Calculated properties

α-cristobalite SiO2(101) with 4.9 single silanols per nm², reaction O-TaCl4* + AlEt3 → O-TaEtCl3* + AlEt2Cl (ligand swap with a co-reactant; following O-H* + TaCl5 → O-TaCl4* + HCl; the grafted Ta is bonded to one O and one OH of the surface), 1.63 nm² cell by HSE06-D3(BJ)//r2SCAN+rVV10 (remark: not checked against measurements; a lower path may exist) -> surface reaction barrier from the adsorbed reactant, E<sub>act</sub> 0.36 eV, transition state energy with respect to the isolated reactants -1.04 eV, reverse barrier height with respect to the products in their adsorbed state 0.82 eV, maximum uphill energy along the full pathway through desorption, from any state to any later one 1.42 eV